First-principles data

hexagonal GaTe (space group P63/mmc) | r²SCAN+D4 | formation energy per atom: -0.42 eV atom⁻¹ [measured: GaTe (C2/m): formation enthalpy = -78.8 kJ/mol (298 K, calorimetry)]
NaInZrBr6 (space group #146), gap: HSE06, wavelength: 589, thickness: 500 | r²SCAN with independent particles and HSE06's gap, at long wavelengths | n(0) (IPA): 2.10 | Δn(ω→0) in the IPA: 0.130
CaMgHg2 (space group #225) | r²SCAN, from the optical spectrum | ωp,intra: 7.18 eV
Tc4Fe2AlGe (space group #166) | GGA-PBE | maximum local magnetic moment: 2.28 Bohr magnetons | magnetization: 0.00 T | abs(P(EF)): 0.0 % | ferromagnetic stabilization energy relative to the lowest competing magnetic order: -24 meV per magnetic atom
BaCd4As3 (space group R-3m) | r2SCAN meta-GGA | cell volume per atom: 26.6 Å3/atom
Pb2Ru(CN)6 (space group #147) | HSE06 hybrid DFT | calculated band-gap energy: 4.63 eV
Cu2BeGeS4 (space group #121) | r2SCAN meta-GGA | cell volume per atom: 17.1 Å3/atom
Ra2Pd2Ag (space group #71) | r2SCAN meta-GGA | cell volume per atom: 28.5 Å3/atom
TlHg5Cl11 (space group #12) | HSE06 hybrid DFT | calculated direct band gap: 4.27 eV
NaBiTe2 (space group #166) | HSE06 hybrid DFT | formation energy per atom: -0.61 eV atom⁻¹
ZnTe (space group F-43m) | r²SCAN, averaged at 300 K | average effective mass of holes: 0.50 mₑ [measured: hole mass = 0.6 m_e (zinc blende, single value)]
K16ZrPb12O4 (space group #218) | r²SCAN+rVV10 | D_calc: 4.93 g/cm3 | formation energy ΔEcp relative to the most competing phases: 81 meV atom⁻¹ | energy of cohesion: 2.89 eV atom⁻¹